Calculated properties

formula & space group & case & method & remark & ³¹P HFC A$_{xx}$ (principal value of smallest magnitude) [MHz] & intermediate-magnitude principal value of the ³¹P hyperfine tensor [MHz] & largest-magnitude principal value of the ³¹P hyperfine tensor [MHz] \\
\hline
cubic InP & F$\bar{4}$3m & defect pair of a P-site vacancy and S substituting for P (VP–SP), charge +1, spin 1/2, about C1 symmetry, nucleus: P with 4 In at 2.55 to 2.57 Å, 2.57 Å from the atom with the most spin & HSE06 & this charge is never the stable one; the isotropic part lacks core polarization & 96.7 & 98.3 & 151 \\